monoclinic Fe₁₅O₁₆ (iron oxide) in C2/m, no. 12 by r²SCAN+U => hole effective density of states (Nv) at room temperature 1.2e+21 per cm³, splitting between the top valence band and the next same-spin band 0.09 eV, energy distance to the opposite-spin VBM 0.10 eV
monoclinic KMnF₄ (potassium manganese fluoride) in P2₁/c, no. 14 by r²SCAN+U => hole effective density of states (Nv) at room temperature 2.3e+20 per cm³, splitting between the top valence band and the next same-spin band 0.47 eV, energy distance to the opposite-spin VBM 2.32 eV
monoclinic Rb₂NpPuS₄ (rubidium neptunium plutonium sulfide) in P2/m, no. 10 by r²SCAN+rVV10 => hole effective density of states (Nv) at room temperature 4.2e+19 per cm³, splitting between the top valence band and the next same-spin band 0.32 eV, energy distance to the opposite-spin VBM 2.28 eV
tetragonal Mg₃₀NiMnO₃₂ (magnesium nickel manganese oxide) in P4/mmm, no. 123 by r²SCAN+U => hole effective density of states (Nv) at room temperature 7.9e+20 per cm³, splitting between the top valence band and the next same-spin band 0.00 eV, energy distance to the opposite-spin VBM 1.45 eV
triclinic KPuO₂(AsO₄) in P-1, no. 2 by r2SCAN meta-GGA => hole effective density of states (Nv) at room temperature 7.1e+20 per cm³, splitting between the top valence band and the next same-spin band 0.02 eV, energy distance to the opposite-spin VBM 0.41 eV
rhombohedral CaPu(BO₃)₂ in R-3, no. 148 by r2SCAN meta-GGA => hole effective density of states (Nv) at room temperature 1.3e+21 per cm³, splitting between the top valence band and the next same-spin band 0.27 eV, energy distance to the opposite-spin VBM 1.20 eV
monoclinic GdMoN₃ (gadolinium molybdenum nitride) in C2/c, no. 15 by r2SCAN meta-GGA => hole effective density of states (Nv) at room temperature 1.7e+19 per cm³, splitting between the top valence band and the next same-spin band 0.09 eV, energy distance to the opposite-spin VBM 0.11 eV
monoclinic Mn₃V(PO₄)₄ in Pm, no. 6 by r²SCAN+U => hole effective density of states (Nv) at room temperature 4.3e+20 per cm³, splitting between the top valence band and the next same-spin band 0.02 eV, energy distance to the opposite-spin VBM 1.01 eV